Simulation summary

At the RPBE level, covellite CuS shows a magnetic moment of 0.0 μB per atom.

According to PBE0, orthorhombic YGa (space group Cmcm) has a magnetic moment of 0.0 μB per atom.

At the vdW-DF3-opt2 level, hexagonal BaMnO$_3$ (space group P6$_3$mc) (remark: in its own antiferromagnetic order) shows a magnetic moment of 0.0 μB per atom.

At the PBE+D3 level, orthorhombic EuCdGeS$_4$ (space group Ama2) (remark: in its own antiferromagnetic order) shows a magnetic moment of 0.0 μB per atom.

According to HSE, cubic Laves phase NbCo$_2$ (remark: in its own antiferromagnetic order) has a magnetic moment of 0.0 μB per atom.

According to HSE, C15 LaRh2 (space group Fd-3m) has a magnetic moment of 0.1 μB per atom.

According to vdW-DF-cx, V2GeC (space group P63/mmc) has a magnetic moment of 0.0 μB per atom.

At the r2SCAN+D4 level, L12 Zr$_3$Al shows a magnetic moment of 0.0 μB per atom.

At the r2SCAN+D4 level, L12 Mn3Ir (space group Pm-3m) shows a magnetic moment of 0.9 μB per atom.

According to vdW-DF2, D022 VNi$_3$ has a magnetic moment of 0.0 μB per atom.

According to r2SCAN0, CoF2 (space group P42/mnm) (remark: in its own antiferromagnetic order) has a magnetic moment of 0.0 μB per atom.

According to vdW-DF3-opt2, cubic spinel CdCr$_2$O$_4$ (remark: in its own antiferromagnetic order) has a magnetic moment of 0.0 μB per atom.